First-principles data

r2SCAN+rVV10 predicts that the band of the Si-O stretch of OH bonded to Si (mixed with the bend of OH bonded to Si; motion of the slab's own bonds; 6 modes per cell) at the reacting site after the step O-SiMe3* + [AlMe2(OiPr)]2 → O-Al2Me3(OiPr)2* + SiMe4 (earlier: SiMe3(NMe2) binds at O-H and loses NMe2 as HNMe2) on α-cristobalite SiO$_{2}$(101) with a single-silanol density of 4.9 nm⁻² (A$_{cell}$ = 1.6 nm²) (remark: such values missed their lab check in r2SCAN+rVV10; the product may have lower forms) has an intensity-weighted average harmonic wavenumber of 920 cm⁻¹ and a harmonic wavenumber after deuteration (H → D) of 844 cm⁻¹.
PBEsol gives the band of the skeletal bend at N bonded to two C and two Ru (mixed with the antisymmetric Ru-N stretch of N bonded to two C and two Ru; skeletal bend at Ru bonded to N and 9 Ru; the lower in wavenumber of 2 such; one mode per cell) at the reacting site before the step SiMe3* → SiMe2* + Me* (earlier: SiMe3(NMe2) dissociates at its bond to NMe2) on bare Ru(0001) (1.0 nm² cell) (remark: such values missed their lab check in r2SCAN+rVV10) a harmonic vibrational frequency of 401 cm⁻¹.
HSE06 at r2SCAN's lattice gives the complex formed by a hydrogen interstitial defect and yttrium incorporated on the hafnium sublattice (H$_\text{i}$–Y$_\text{Hf}$) in polar orthorhombic hafnium(IV) oxide in Pca2$_{1}$, #29 (charge -2, C1 symmetry, local vibrational mode: the 3rd highest of 3) an ω$_{harm}$ (96-site cell, 1 k-point) of 1135 cm⁻¹.
rev-vdW-DF2 predicts that the band of the antisymmetric C-H stretch of CH3 bonded to N (the lower in wavenumber of 2 such; 4 modes per cell) at the reacting site before the step N-Hf(NH2)(NMe2)2* + NH3 → N-Hf(NH2)2(NMe2)* + HNMe2 (earlier: Hf(NMe2)4 binds at N-H and loses NMe2 as HNMe2, then NH3 replaces the grafted group's NMe2 with NH2, releasing HNMe2) on β-Si$_{3}$N$_{4}$(0001) with NH$_{2}$ and NH coverages of 6.0 and 6.0 nm⁻² (A$_{cell}$ = 1.5 nm²) (remark: such values missed their lab check in r2SCAN+rVV10) has an intensity-weighted average harmonic wavenumber of 2851 cm⁻¹.
r2SCAN predicts that the complex formed by carbon incorporated on the arsenic sublattice and carbon incorporated on the arsenic sublattice (C$_\text{As}$–C$_\text{As}$) in CuAu-type GaInAs$_{2}$ (In and Ga in alternate (001) planes (the real alloy is mostly random), charge +2, C1 symmetry, local vibrational mode: the 3rd highest of 4 found about its light atoms) has a harmonic frequency of 304 cm⁻¹, an ω$_{harm}$ (64-site cell, 1 k-point) of 299 cm⁻¹ and an ω$_{harm}$ (both defect ¹²C → ¹³C) of 296 cm⁻¹.
rev-vdW-DF2 predicts that the band of the Ga-N stretch of NH2 bonded to Ga (4 modes per cell) at the reacting site before the step N-H* + HfCl4 → N-HfCl3* + HCl on GaN(10$\bar{1}$0) surface with each top-layer Ga capped by one NH$_{2}$ and each top-layer N by one H (A$_{cell}$ = 1.0 nm²) has an intensity-weighted average harmonic wavenumber of 577 cm⁻¹.
rev-vdW-DF2 gives the band of the antisymmetric Si-C stretch of C bonded to four Si (mixed with the rock of SiH3 bonded to Si; rock of SiH2 bonded to C and Si; the lower in wavenumber of 2 such; one mode per cell) at the reacting site after the step Si2H6(g) → Si2H5* + H* (at the two atoms of one dimer (bare Si and bare C)) on clean Si(001)-2×1 (2.4 nm² cell) (remark: the product may have lower forms; less sure, as it couples to atoms that were held) a harmonic vibrational frequency of 509 cm⁻¹.
PBEsol predicts that the band of the bend of OH bonded to Ga and Si (the lower in wavenumber of 2 such; one mode per cell) at the reacting site after the step O-SiH2(NHtBu)* + H2O → O-SiH2(OH)* + tBuNH2 (earlier: SiH2(NHtBu)2 binds at O-H and loses NHtBu as tBuNH2) on amorphous InGaZnO4 with 6.9 OH per nm² (1.2 nm² cell) (remark: such values missed their lab check in r2SCAN+rVV10; one small patch, and a learned potential made the glass; the product may have lower forms; less sure, as it couples to atoms that were held) has a harmonic vibrational frequency of 429 cm⁻¹.